compound & space group & method & volumetric mass density [g/cm3] & decomposition energy ΔEd (compound minus competing phases) [meV per atom] & cohesion energy [eV/atom] \\
\hline
SrCa3Se4 & P-3m1 & r²SCAN+rVV10 & 3.99 & 92 & 4.68 \\